First-principles data

r2SCAN meta-GGA run on MnCu3Au2 (Fddd) finished: N(EF) with SOC = 0.32 per eV per atom